First-principles data

MnSeF (P3m1), nanosheet, 1 layer by LDA+U (remark: doubtful) → workfunction 5.95 eV